{"formula": "AlGa4PN4", "sg": "Imm2", "xc": "DFT-r2SCAN", "remark": "doubtful: it includes the strain energy of another functional's geometry", "Ga4AlP5–Ga4AlN5 mixing energy (Imm2 endmembers as reference) [meV/atom]": 186.9}